α-cristobalite SiO$_2$(101) with a single-silanol density of 4.9 nm⁻², band of the O-H stretch of OH bonded to Si (2 modes per cell) at the reacting site before the step Hf-O-H* + ZrCl4 → Hf-O-ZrCl3* + HCl (earlier: HfCl4 binds at O-H and loses Cl as HCl, then H2O replaces the grafted group's Cl with OH, releasing HCl (three times)), in-plane cell area of 1.6 nm²
functional: r2SCAN+rVV10
remark: such values missed their lab check in r2SCAN+rVV10
harmonic wavenumber of the lowest mode in the band: 3777 1/cm
harmonic wave number of the uppermost mode in the band: 3795 1/cm
harmonic frequency ω seen with the IR field perpendicular to the surface plane: 3791 1/cm
ν̃_harm for in-plane polarised light: 3784 1/cm